Computed values

rhombohedral yttrium monoaluminate (YAlO₃) (space group R32, #155) by DFT (r2SCAN) → CBM effective mass 0.52 m0